First-principles data

ωB97M-V//ωB97X-D3(BJ) predicts that the gas-phase dissociation Sc(OAc)3⁺ (rearranged) → Sc(OAc)2 + OAc⁺ (rearranged) (remark: not checked against measurements) has a D(0 K) of 3.73 eV.

r2SCAN predicts that an O vacancy in the near-interface region of SiO2 on polar-face 4H-SiC (1.7 Å from the C-face 4H-SiC (000-1) interface (interface 2) into the amorphous SiO2, bonded to 2 Si) (remark: one site in one model; involves a charge that breaks a bond of the interface's own; the same calculation in HSE06 missed its lab check) has a thermodynamic transition level ε(0/-1) relative to the 4H-SiC valence band maximum of 1.96 eV.